Simulation summary

| compound | symmetry | functional | E_f [eV atom⁻¹] |
|---|---|---|---|
| LaPd₂Ga₄ | Pnma | r²SCAN | -0.73 |
| Ca₄Mg | C2/m | r²SCAN | -0.01 |
| CsBaZnBr₅ | C2/c | r2SCAN+rVV10 | -1.79 |
| SrRuAsF | P4/nmm | r²SCAN | -2.11 |
| Y₃Fe₈Ni | R3̄m | r²SCAN | -0.05 |
| DyFeTeO₆ | P3̄1c | r2SCAN+U | -2.21 |
| La2MnPt4Sn3 | P-4m2 | r²SCAN | -0.94 |
| TiMnSi₂ | Immm | r²SCAN | -0.57 |
| CsRuP4O12 | P21 | r²SCAN | -2.14 |
| Sc₄C | P3̄m1 | r²SCAN | -0.26 |
| Ra2P2S6 | P21/c | r2SCAN+rVV10 | -1.37 |
| Rb₂Zn₃SiP₄ | C222 | r²SCAN | -0.48 |
| Sn₂TaNbS₄ | P6̄m2 | r²SCAN | -0.96 |
| Ti₄TaNi₅Sn₅ | R3m | r²SCAN | -0.50 |
| La2EuSi2 | P4/mbm | r²SCAN | -0.70 |
| cubic Rb2TiF6 | Fm-3m | r²SCAN | -3.52 |
| MgZrV₂O₆ | P1 | r2SCAN+U | -2.97 |
| TlEuMo₂O₈ | Pbcn | r²SCAN | -2.30 |
| K3Y3MnS8 | R-3m | r2SCAN+rVV10 | -1.84 |
| PdPtCu2 | R3m | r²SCAN | -0.12 |
| C32H28Cu2N4O12 | P-1 | r2SCAN+rVV10 | -0.33 |
| Li₃Ta₁₂O₃₁ | Pm | r²SCAN | -2.98 |
| CsNb₄Cl₁₁ | Pmma | r²SCAN | -1.68 |
| C7H15N3O5 | P21 | r2SCAN+rVV10 | -0.53 |